SrGeO3 [Pm-3m] was studied in PBE0, where its energy of formation equals -2.3 eV/atom.